Crystal	Symmetry	System	Method	Remark	Result
Nb4B2SnS	P-6m2	-	PBEsol	doubtful: the average over energy may be far from the value at the Fermi level itself, and can even change the other way	DOS within ~0.4 eV of E_F 0.401 states/eV per atom
CuAg3 intermetallic	P63/mmc	-	optB88-vdW	-	DOS within ~0.4 eV of E_F 0.299 states/eV per atom; mixing energy relative to Ag and Cu in the P63/mmc structure 77.66 meV atom⁻¹
Sn3Ge2Se10	P-3m1	Pb substituting for Sn (site 2 of 2), 1 in 9	HSEsol	-	DOS within ~0.4 eV of E_F 0.257 states/eV per atom
CaAu intermetallic	Cmcm	V_Ca^{0}, 24-atom host supercell	LDA	-	DOS within ~0.4 eV of E_F 0.476 states/eV per atom
SrMgPt2Si2 (strontium magnesium platinum silicide)	P-3m1	Mg_i^{0}, 54-atom host supercell	r2SCAN	-	DOS within ~0.4 eV of E_F 0.339 states/eV per atom
Fe3Pd13 intermetallic	Amm2	-	HSEsol	-	DOS within ~0.4 eV of E_F 0.427 states/eV per atom; spin polarization near the Fermi level -50.83 %; maximum atom-resolved spin moment 3.818 Bohr magnetons
Zr6C2N	P-31m	-	r2SCAN	doubtful: the cell's symmetry or starting geometry may have kept it from a lower structure	DOS within ~0.4 eV of E_F 0.756 states/eV per atom
B6C	R-3m	Ga_B (next to 1 C), 1/48 substitution	HSE06	-	DOS within ~0.4 eV of E_F 0.085 states/eV per atom